Rh atom inserted into amorphous ZrO$_2$, total cell charge +1, mean over cells of the lowest-energy site by DFT (r2SCAN) (remark: this method missed its lab check; a learned potential made the glass) -> distance from Rh to its nearest neighbor 2.03 Å
Pd (palladium) (Fm$\bar{3}$m), Rh solute substituting for Pd at the edge dislocation with Burgers vector 1/2⟨110⟩, slip vector 1/2⟨110⟩ on (111), line sense along ⟨112⟩, one defect per 9.5 Å of dislocation length by DFT (PBEsol) -> shortest interatomic distance to Rh at the core 2.58 Å, net charge of Rh at the dislocation core from Löwdin population analysis 0.14 e, separation between the most favourable binding site and the centre of the dislocation core 4.2 Å, ΔV/V (Voronoi) of its most favorable site in the clean core -2.2 %